First-principles data

Within r2SCAN+rVV10, tetragonal RbGeBr<sub>2</sub>Cl (space group P4/mmm) is found to have a volume per atom of 30.9 A^3/atom. Within r2SCAN+rVV10, monoclinic SrSn<sub>2</sub>Cl<sub>6</sub>·5H<sub>2</sub>O (space group C2/c) is found to have a shear modulus G of 10.9 GPa, a Young's modulus of 27.9 GPa, a Poisson coefficient of 0.28, a D<sub>calc</sub> of 2.95 g/cc, an incompressibility K of 20.5 GPa and a universal anisotropy factor A<sub>U</sub> of 0.31.